DFT-HSE06 predicts that As on Si's site next to Cl on C's site in 4H-SiC [P63mc] (4H polytype, charge +1, spin 1/2, on the hexagonal site of C and the hexagonal site of Si, about Cs symmetry, nucleus: Si with 3 C at 1.83 Å and 1 Cl at 2.45 Å, with the most spin) (remark: the isotropic part lacks core polarization) has an isotropic ²⁹Si hyperfine coupling a of -98.8 MHz and an axial ²⁹Si hyperfine coupling b (A∥ = a + 2b) of -43.2 MHz.

DD-PBE0 on HSE06 geometries predicts that the Mn_i–Au_Si center in Si (charge -1, spin 5/2, about C3v symmetry, nucleus: Si with 4 Si at 2.36 Å, 4.51 Å from the atom with the most spin, mean of 3 alike) (remark: sensitive to the k-mesh; the isotropic part lacks core polarization) has an isotropic ²⁹Si hyperfine coupling a of -2.32 MHz and an axial ²⁹Si hyperfine coupling b (A∥ = a + 2b) of -0.20 MHz.